{"formula": "Ba3In2O5Cl2", "sg": "I4/mmm", "xc": "r²SCAN+rVV10", "valence-band-edge weight projected onto oxygen p orbitals [%]": 92}
{"formula": "NbOCl3", "sg": "P-421m", "xc": "r²SCAN+rVV10", "valence-band-edge weight projected onto oxygen p orbitals [%]": 14}
{"formula": "rubidium nickel oxide (RbNiO2)", "sg": "I-42d", "xc": "r2SCAN meta-GGA", "valence-band-edge weight projected onto oxygen p orbitals [%]": 52}
{"formula": "bismuth oxyselenide", "sg": "I4/mmm", "xc": "r²SCAN+rVV10", "valence-band-edge weight projected onto oxygen p orbitals [%]": 13}
{"formula": "sodium nickel oxide (Na5Ni3O8)", "sg": "C2/m", "xc": "r2SCAN meta-GGA", "valence-band-edge weight projected onto oxygen p orbitals [%]": 64}
{"formula": "RaBaOSe", "sg": "P4/nmm", "xc": "r2SCAN meta-GGA", "valence-band-edge weight projected onto oxygen p orbitals [%]": 31}
{"formula": "BaSrOSe", "sg": "P4/nmm", "xc": "r2SCAN meta-GGA", "valence-band-edge weight projected onto oxygen p orbitals [%]": 30}